Calculated properties

formula, space group, system, theory, remark, result
Mn2CuCoSnGe, "P-6m2, No. 187", 1/1 superlattice, DFT-PBE, -, net spin moment 1.09 μB per atom
CoNiAgCuSn4, "P2/m, No. 10", 1/1 superlattice, r2SCAN+rVV10, -, electronic density of states near the Fermi level (within about 0.4 eV) 0.489 states/eV per atom
GaAlNAs, "P3m1, No. 156", -, WC, -, enthalpy of formation -0.27 eV/atom
K2Pb2PSb, "P3m1, No. 156", -, DFT-PBE, -, directionally averaged hole effective mass (harmonic mean) 0.237 m₀
GeZrO4, "Pc, No. 7", -, DFT-PBE, doubtful, CBM effective mass 0.78 m₀
VSSe, -, "isolated sheet, 180°-twisted bilayer, Se-on-V stacking", PBE+D3(BJ), -, electronic density of states near the Fermi level (within about 0.2 eV) 0.602 states/eV per atom; spin polarisation in the vicinity of the Fermi level -0.33 %; maximum local spin moment 0.570 Bohr magnetons
LiInAu2B4C4, "P-3m1, No. 164", 1/1 superlattice, rVV10, -, volume 11.8 Å³/atom
RbKNb2O6, Pma2, 2 + 2 superlattice, BLYP, doubtful, directionally averaged hole effective mass (harmonic mean) 1.697 m₀
CoNiGeSi, "Pmm2, No. 25", -, DFT (r2SCAN), -, electronic density of states near the Fermi level (within about 0.4 eV) 0.507 states/eV per atom
Ta2SiS2, -, "sheet, two layers, turned 180°, S over S", LDA (VWN), -, electronic density of states near the Fermi level (within about 0.2 eV) 0.363 states/eV per atom
TiZrN2, "C2/m, No. 12", -, optB86b-vdW, doubtful: it includes the strain energy of another functional's geometry, enthalpy of formation -1.92 eV/atom
ZrWN2, "P-3m1, No. 164", 1/1 superlattice, DFT (r2SCAN), -, electronic density of states near the Fermi level (within about 0.4 eV) 0.310 states/eV per atom
Ti2Pt2GeSi, P-4m2, -, DFT-PBE, -, enthalpy of formation -0.89 eV/atom
V2CP MAX phase, "P63/mmc, No. 194", -, DFT (r2SCAN), -, enthalpy of formation -0.81 eV/atom
BiSbS3, -, "isolated sheet, bilayer, parallel stacking, S over Bi", DFT (LDA), doubtful, conduction band minimum below the vacuum level 5.35 eV
TaVCN, "Pmm2, No. 25", 2/2 superlattice, DFT-PBEsol, -, electronic density of states near the Fermi level (within about 0.4 eV) 0.580 states/eV per atom